Formula	Case	Method	Remark	Result
gaseous MnO(OH)2⁺	triplet, cation of: dihydroxooxomanganese	PBE0-D3(BJ)//ωB97X-D3(BJ)	the singlet is spin-contaminated, so the true gap is probably about twice this; a ground state's spin is unsure	relative electronic energy of the singlet (triplet = 0) 0.42 eV
(Zn, Si)-codoped w-GaN with Zn on 8.33% and Si on 8.33% of cation sites	zero external stress, random alloy modelled by one Ga$_{40}$Zn$_4$Si$_4$N$_{48}$ SQS	LDA	the same calculation in r2SCAN+rVV10 missed its lab check	high-frequency dielectric constant perpendicular to the c axis 5.64; ε$_{zz}$^∞ (z ∥ c) 5.85